First-principles data

Compound, Space group, Functional, Remark, ΔH_mix relative to BaSr2Mg (P4mm) and BaSr2In (P4mm) [meV atom⁻¹]
In3MgSr8Ba4, #107, HISS+SOC, doubtful: it includes the strain energy of another functional's geometry, -5.573